Computed values

Compound & Symmetry & Theory & Result \\
\hline
Sr$_6$Co$_5$O$_{15}$ & C2, No. 5 & r²SCAN+U & √⟨u²⟩ per Cartesian component for Sr at 298 K 0.082 Å; √⟨u²⟩ per Cartesian component for Co at 298 K 0.064 Å; √⟨u²⟩ per Cartesian component for O at 298 K 0.087 Å \\
AlB2-type YB2 & P6/mmm & r²SCAN & √⟨u²⟩ per Cartesian component for Y at 298 K 0.055 Å; √⟨u²⟩ per Cartesian component for B at 298 K 0.067 Å \\